Calculations on SnTiSi$_2$O$_8$ in Pm, #6 with HSE06 (remark: doubtful: it includes the strain energy of another functional's geometry) yield a SnSiO$_4$–TiSiO$_4$ mixing energy (Pmn21 endmembers as reference) of 7.616 meV/atom.